Simulation summary

According to LAK on r²SCAN geometries, an O atom (neighbours Ga at 1.85 Å (which has 5 O), Zn at 2.06 Å (5 O), In at 2.11 Å (4 O), In at 2.20 Å (6 O); 3.53 Å from the defect) at an O vacancy holding one H (charge 0; as H on metal; the missing O was bonded to 3 In; nearest metals In at 2.0 Å, In at 2.1 Å, In at 2.1 Å, Ga at 3.5 Å and In at 3.8 Å) in amorphous InGaZnO_x (In/Ga/Zn molar ratio 3/1/1) (remark: not checked against measurements; a learned potential made the glass; it may ionize in a larger cell; this form is never the stable one in HSE06) has a one-third of the trace of the ¹⁷O hyperfine tensor of -106 MHz, an oxygen-17 principal hyperfine parameter A of smallest magnitude of -91.0 MHz, an intermediate-magnitude principal value of the ¹⁷O hyperfine tensor of -92.0 MHz and a principal ¹⁷O hyperfine coupling constant of largest magnitude of -135 MHz.
At the transition-state theory on rev-vdW-DF2//r²SCAN+rVV10 level, the etch step (*Ge)GeBr3 + HF(g) + H2O(g) → *GeH + GeBr3F(g) + H2O(g) (HF breaking the last Ge-Ge back bond, with H2O as the proton's relay) on H-terminated Ge(111) (one H per surface Ge atom) (1.25 nm² slab model) (remark: r2SCAN+rVV10 missed its lab check on barriers; a lower path may exist) shows a log₁₀ of the surface reaction rate constant k (s⁻¹) from the adsorbed state at 25 °C of -27.8, a log₁₀ of the surface reaction rate constant k (s⁻¹) from the adsorbed state at 250 °C of -11.0 and a log₁₀ of the surface reaction rate constant k (s⁻¹) from the adsorbed state at 600 °C of -2.1.
At the HSE06 on r²SCAN geometries level, an O atom (bonded to 3 Ga; 3.50 Å from the defect) at interstitial H (charge -1; as a hydroxyl; nearest metals Ga at 2.5 Å, Ga at 2.6 Å, Zn at 2.6 Å, Zn at 2.9 Å and Zn at 3.4 Å) in amorphous gallium-zinc oxide (1:1 Ga:Zn) (remark: such values missed their lab check; a learned potential made the glass; metals trap two of the electrons; includes a lasting rearrangement of the glass) shows a ¹⁷O quadrupole coupling C_Q (eQV_zz/h) of 6.23 MHz.
According to harmonic transition-state theory on rev-vdW-DF2, detachment of the C(CH₂CH₂)CHCHCHCH ring from Mo(cyclo[C(CH₂CH₂)CHCHCHCH])* on Mo(110), with both the ring and Mo remaining adsorbed (remark: this method missed its lab check on barriers; the barrier may be far too high, as the path may not begin at the reactant's lowest pose) has a log10 of the backward rate constant in site⁻¹ s⁻¹ at 300 °C and unit coverages of 7.1.
At the TASK on r²SCAN+rVV10 geometries level, a wurtzite Al₀.₆₇Sc₀.₃₃N(0001) film sandwiched between two Mo(110) electrodes under short-circuit boundary conditions (8 cation planes thick, ordered alloy with zigzag chains of the rarer cation, bcc Mo strained to fit the film, abrupt single-domain model, with Sc in place of all the outermost cations at its top interface, at the bottom electrode) (remark: the same calculation in r2SCAN+rVV10 missed its lab check; carriers spilled into the film in r2SCAN+rVV10, so barriers and fields reflect a pinned band edge, not the interface; includes any change in the interface's bonding) shows a change in electron barrier height on polarisation reversal (pointing away from the electrode minus towards it) of -0.61 eV.
According to r2SCAN meta-GGA, I at an interstitial site in AlRu [Pm3̄m, cubic] (ground-state site, kick-out geometry with I on the Al site, I neighbors: 8 Ru and 5 Al, matrix Al shifted off-lattice, I source gas: I2) (remark: not checked against measurements; the lowest interstitial has a host atom off its site, which may take a high barrier to reach; the small cell strains the interstitial, raising its energy) has a solution energy without ZPE correction of 8.34 eV and a zero-point-corrected energy of solution ΔE_sol of 8.37 eV.
According to rev-vdW-DF2//r²SCAN+rVV10, the etch step H2O2(g) → H2O (near the surface, with no covalent bond to it) + O (on a further C and a further H), with the surface's C-H parted (the first reaction of H2O2 near the C-C back bond of (*C)2(*CH)CH) on diamond(100)-2×1 with two H per surface dimer, one on each atom (A = 1.01 nm² per surface cell) (remark: r2SCAN+rVV10 missed its lab check on barriers; another bond may react more easily; its electronic state is in doubt) has an intrinsic activation energy (relative to the adsorbed reactant) of 1.32 eV, a TS energy relative to separated reactants of 1.15 eV, an Eb,rev of 4.12 eV and a maximum energy climb along the reaction path, from any state to a later one of 1.32 eV.
According to HISS, interstitial Si near the interface of Si4O5N2 on Si(001) (1.2 Å into the Si from interface 1, bonded to 1 N + 1 O + 1 Si at charge +2, bonded to 1 N + 3 Si at charge 0) (remark: one site in one model; the same calculation in HSE06 missed its lab check) has an Et − Ev (+2/0), Si of 0.61 eV.
At the LAK on r²SCAN geometries level, an O atom (bonded to 2 In and 1 Ga; 3.00 Å from the defect) at an O vacancy (charge +2; the missing O was bonded to 2 In, 1 Ga and 1 Zn; nearest metals In at 2.5 Å, Zn at 2.5 Å, In at 2.6 Å, Ga at 3.1 Å and Ga at 3.1 Å) in amorphous InGaZnO_x (In/Ga/Zn molar ratio 3/2/1) (remark: such values missed their lab check; a learned potential made the glass) shows a ¹⁷O quadrupole coupling C_Q (eQV_zz/h) of 5.86 MHz.
At the transition-state theory on PBEsol with r²SCAN+rVV10's prefactor level, Ni adatom at a close-packed Ag(100) step (remark: the same calculation in r2SCAN+rVV10 missed its lab check on barriers; the adatom is metastable, as it's lower once it enters or rearranges the surface; functionals disagree on its spin) shows a hopping rate per path for step descent at 25 °C of 1.5e-08 s⁻¹, a hopping rate per path for step descent at 100 °C of 0.00019 s⁻¹, a hopping rate per path for step descent at 250 °C of 9.4 s⁻¹ and a hopping rate per path for step descent at 400 °C of 3700 s⁻¹.
At the RPBE//r²SCAN+rVV10 level, the reaction O-H* + O-Sn(NMe2)3* → (O)2Sn(NMe2)2* + HNMe2 (later ligand exchange; following O-H* + Sn(NMe2)4 → O-Sn(NMe2)3* + HNMe2; the grafted Sn is bonded to two O of the surface) on m-HfO₂(1̄11) surface with mixed hydroxylation, 2.3 bridging and 2.3 terminal OH per nm² (lateral cell area of 1.31 nm²) (remark: not checked against measurements; other bonds change too) shows a reaction energy to the separated products of 0.64 eV and an energy of desorption of the gaseous product of 0.24 eV.
According to r²SCAN with HSE06 band edges + a hydrogenic model with r²SCAN's band mass, Mg replacing Ga in ordered Ga₀.₂₅Al₀.₇₅P [P4̄3m, cubic] (atomically ordered alloy) (remark: this method missed its lab check) has an E(0/-) - E_VBM of 0.12 eV and an E_CBM - E(0/-) of 2.19 eV.
According to r2SCAN meta-GGA, Ti at the coherent interface of Ir(111) with Ru(0001) (substituting for Ir 1.1 Å from the interface plane, one solute atom per 0.77 nm², matched at 1:1 surface cells, rotated by 0°, Ru strained by 0.5% and 0.5%) (remark: not checked against measurements; an idealized interface, with no sites tried inside the Ru) has a segregation energy ΔE_seg from a bulk Ir substitutional site (negative if bound) of 0.67 eV.
At the harmonic transition-state theory on RPBE//rev-vdW-DF2 level, HCHO* → CH₂* + O* on Rh(111) already carrying 3.0 × 10¹⁴ CH₂CHCH₂/cm² (lateral cell area: 1.01 nm²) (remark: any barrier to entering the layer is left out) shows a log10 of the reactive sticking coefficient at 300 °C, neglecting site blocking by the layer of -14.0.
According to ωB97X-D3(BJ), the gas-phase protolysis Co(tmeda)Cl2 + H2O2 → Co(tmeda)(OOH)Cl + HCl (tmeda: tetramethylethylenediamine) has a Co–Cl bond distance (reacting bond, first reactant) of 2.21 Å, a Co-Cl Mayer BO (reacting bond, reactant 1) of 0.85, a Co partial charge in the first reactant (Hirshfeld scheme) of 0.26 e, a R_H–O (reacting bond in reactant 2) of 0.97 Å and a Mayer bond order of the reacting H-O bond in the second reactant of 0.98.
According to harmonic transition-state theory on RPBE//rev-vdW-DF2, the reaction Co(acac)2* → Co(CH3C(O)CHC(CH2)O)(acac)* + H* on Co/Si-terminated CoSi(100) precovered with 3.8 I per nm² (1.56 nm² cell, acac: acetylacetonate) (remark: a pose with a barely broken bond is lower; an adsorbed state may be short-lived; the barrier may be too high, as the path starts above the reactants' lowest state; the search may have missed a lower arrangement of the layer; may be too fast, as any rise to the separated fragments isn't counted; the reactant is unbound in this method, so this means little) has a log₁₀ of the forward rate constant kf (s⁻¹) at 200 °C of -8.9, a log₁₀ of the forward rate constant kf (s⁻¹) at 300 °C of -5.3 and a log₁₀ of the forward rate constant kf (s⁻¹) at 400 °C of -2.7.